Computed values

Q: What does RPBE on r2SCAN+rVV10 geometries give for single Pb atom on suspended single-layer 1T-PtSe₂ with one V_Se in the top face (remark: not checked against measurements; may not be converged; assumes that the spin changes freely)?
A: The penetration barrier from above, relative to the landing site is 2.53 eV and the out-of-plane diffusion barrier across the sheet from the bottom side, from the landing site is 1.84 eV.

Task: estimate the r2SCAN+rVV10 result for one F atom on free-standing graphene with one O_4V_2 centre (a divacancy whose 4 rim atoms are O) (remark: r2SCAN+rVV10 missed the one such barrier measured; the atom probably desorbs more easily than it passes).
Answer: barrier height for translocation through the sheet starting from where it lands 4.40 eV

Q: What does HSE06-D3(BJ) on r2SCAN+rVV10 geometries give for one Br atom on free-standing monolayer 1H-WS2 with two S vacancies, one in each face and as close as they can be (remark: r2SCAN+rVV10 missed the one such barrier measured; bonds of the sheet break open; new bonds form within the sheet; an electronic state is unsure; the atom probably desorbs more easily than it passes; partly strain, at r2SCAN+rVV10's lattice constant)?
A: The barrier height for translocation through the sheet starting from where it lands is 4.39 eV.